Calculated properties

[DFT (PBEsol)] HfO2STeZr in P21 (remark: doubtful: it includes the strain energy of another functional's geometry): formation energy referenced to the P21 phases of Zr2O2STe and Hf2O2STe = -0.401 meV per atom